Computed values

Formula	System	Theory	Remark	Energy barrier to migration along [-111] [eV]	Energy barrier to migration along [1-45] [eV]	Minimum migration barrier over directions, relative to the bulk value [eV]	Migration barrier in the easiest direction minus the bulk's, plus the segregation energy [eV]
diffusion of the interstitial H along the Σ7 (321)[-111] symmetric tilt grain boundary in diamond-cubic Si	in the 0 charge state	DD-PBE0	not checked against measurements	0.91	0.91	0.52	-0.44